{"compound": "a-Si3N4 surface bearing 4.3 NH2 groups and 4.3 NH groups per nm²", "system": "reaction Ru(tmm)(CO)3 → Ru(tmm)(CO)2* + CO (Ru(tmm)(CO)3 = tricarbonyl(trimethylenemethane)ruthenium) at a full inhibitor layer of hexafluoroacetylacetone (enol) (bound by Hhfac + NH2* → C5HO2F6* + NH3; 1.7 per nm²), less one molecule per cell,, A = 1.16 nm², P = 10 Pa", "method": "transition-state theory on optB88-vdW//r2SCAN+rVV10", "remark": "not checked against measurements; its edge-sharing tetrahedra may be unusually reactive; one patch of a glass that a learned potential made; the slab has a lower form; with estimated vibrations", "Arrhenius desorption energy E_des of the gaseous product, T = 250 °C [eV]": 0.21, "log10(k_des/s⁻¹) of the gaseous product at 250 °C": 12.2}
{"compound": "amorphous TiO2 with 4.1 OH per nm²", "system": "reaction [C2H5O]* + Ru(tmm)(CO)3 → [C2H5O]Ru(tmm)(CO)2* + CO (Ru(tmm)(CO)3 = tricarbonyl(trimethylenemethane)ruthenium) at a full inhibitor layer of ethanol (bound by EtOH + OH* → C2H5O* + H2O; 4.1 per nm²), less one molecule per cell,, 1.46 nm² cell, gas at 10 Pa", "method": "transition-state theory on ωB97M-V//r2SCAN+rVV10", "remark": "not checked against measurements; one patch of a glass that a learned potential made; with estimated vibrations", "Arrhenius desorption energy E_des of the gaseous product, T = 250 °C [eV]": 0.25, "log10(k_des/s⁻¹) of the gaseous product at 250 °C": 11.9}
{"compound": "clean Mo(110)", "system": "reaction C4H7O* + H2O → butanal + OH* at a full inhibitor layer of butanal (bound by butanal → C4H7O* + ½ H2; 5.9 per nm²), A = 1.54 nm², P = 10 Pa", "method": "transition-state theory on r2SCAN+rVV10", "remark": "this method missed its lab check on layers' densities and losses; the reference surface relaxed to a lower form", "Arrhenius desorption energy E_des of the gaseous product, T = 250 °C [eV]": 0.64, "log10 of the pre-exponential of the product desorption step in s⁻¹ at 250 °C": 18.7, "log10(k_des/s⁻¹) of the gaseous product at 250 °C": 12.6}
{"compound": "amorphous Al2O3 with 7.2 OH per 100 Å² of surface", "system": "reaction O-H* + MoO2Cl2 → O-MoO2Cl* + HCl at a full inhibitor layer of 1,2,4-triazole (bound by triazole + OH* → C2H2N3* + H2O; 2.7 per nm²), A = 1.11 nm², P = 10 Pa", "method": "transition-state theory on optB88-vdW//r2SCAN+rVV10", "remark": "not checked against measurements; one patch of a glass that a learned potential made; the slab has a lower form; with estimated vibrations", "Arrhenius desorption energy E_des of the gaseous product, T = 400 °C [eV]": 0.32, "log10(k_des/s⁻¹) of the gaseous product at 400 °C": 12.7}